With optB88-vdW, we obtain for MoAsI (space group Pnma) (+1% biaxial strain in the (001) plane) a density of states within about 0.4 eV of the Fermi energy of 0.611 states/eV per atom. With LDA, we obtain for Mo2 S8 Ti1 W1 (space group P3m1, trigonal) a density of states within about 0.4 eV of the Fermi energy of 0.131 states/eV per atom. Calculations on Hf1 Nb1 O8 Ti2 (space group Cmm2, orthorhombic) (sheared by +4.5% between the [100] and [001] axes) with WC (remark: doubtful) yield a density of states within about 0.4 eV of the Fermi energy of 0.354 states/eV per atom and a spin polarization P close to the Fermi level of 28.24 %. Calculations on C1 N1 Nb1 W1 (space group Pmm2, orthorhombic) with LDA yield a density of states within about 0.4 eV of the Fermi energy of 0.132 states/eV per atom and a ΔE relative to the Cm configuration of -4.924 meV per atom. Calculations on C1 N5 V7 W1 (space group Amm2, orthorhombic) with LAK yield a density of states within about 0.4 eV of the Fermi energy of 0.451 states/eV per atom. With revPBE+D3(BJ), we obtain for As5 B6 Ga1 Sb2 (space group R3m, rhombohedral) a density of states within about 0.4 eV of the Fermi energy of 0.047 states/eV per atom. With SCAN, we obtain for TaNb3N4 (space group C2) (C2 order with 50% unlike pairs) a density of states within about 0.4 eV of the Fermi energy of 0.091 states/eV per atom. With PW91, we obtain for B2 CuPd (space group Pm-3m) (remark: doubtful) a density of states within about 0.4 eV of the Fermi energy of 0.653 states/eV per atom. With r2SCAN+rVV10, we obtain for Zr3AlC2 MAX phase (space group P63/mmc) a density of states within about 0.4 eV of the Fermi energy of 0.260 states/eV per atom. Calculations on Co2 Ni1 Ru1 Si8 (space group R3m, rhombohedral) ((10-10) in-plane biaxial strain of +2%) with LAK yield a density of states within about 0.4 eV of the Fermi energy of 0.303 states/eV per atom. Calculations on Cd3 Pb3 S1 Te5 (space group Pmmm, orthorhombic) with rVV10 (remark: doubtful) yield a density of states within about 0.4 eV of the Fermi energy of 0.201 states/eV per atom. With GGA-PBE, we obtain for C2 Nb2 Ta1 W1 (space group P3m1, trigonal) (P3m1 ordered phase, 30% dissimilar pairs) a density of states within about 0.4 eV of the Fermi energy of 0.392 states/eV per atom and an energy difference ΔE with respect to the P3m1 arrangement having 40% dissimilar-atom pairs of 1.983 meV per atom. Calculations on O5 V1 W1 (space group Pmc21, orthorhombic) with r²SCAN yield a density of states within about 0.4 eV of the Fermi energy of 0.331 states/eV per atom. Calculations on MnP-type PdGe (space group Pnma) with r²SCAN yield a density of states within about 0.4 eV of the Fermi energy of 0.258 states/eV per atom. Calculations on Au9 In1 Sn2 (space group P2, monoclinic) ((001) in-plane biaxial strain of +3.6%) with GGA-PBEsol yield a density of states within about 0.4 eV of the Fermi energy of 0.330 states/eV per atom and a ⟨σ_∥⟩ (tension positive) of 2.657 GPa. Calculations on HfTa3Nb2N6 (space group P3m1) with LDA yield a density of states within about 0.4 eV of the Fermi energy of 0.389 states/eV per atom.